r²SCAN run on VNi4Zn (C2/m) (remark: metallic, and in good metals electrons carry most of the heat) finished: ratio of bulk modulus to shear modulus = 2.65, longitudinal speed of sound = 5.98 km s⁻¹, shear sound velocity = 3.00 km s⁻¹, Debye sound velocity v_D = 3.36 km s⁻¹, θ_D = 448 K, minimal lattice thermal conductivity (k_min) = 1.3 W m-1 K-1